Calculated properties

We ran MACE-MPA-0 (machine-learned potential) on Lu2S (P4/nmm) and found that its lowest optical phonon at the zone centre (negative if imaginary) is 53.54 cm⁻¹.
In the lab, HfO2 (phase not stated) at ambient pressure shows a refractive index of 2.122 (at 589 nm). We ran HSE06+BSE on HfO2 (P42/nmc) (at 7.5 GPa) and found that its refractive index at 589 nm with excitons is 2.304.
We ran BEEF-vdW on SrCaS₆ (P4̄, no. 81) and found that its energy of formation is -1.07 eV per atom.
We ran TPSSh on Na₃NbSe₄ (I4̄3m, no. 217) and found that its calculated smallest direct gap is 1.911 eV.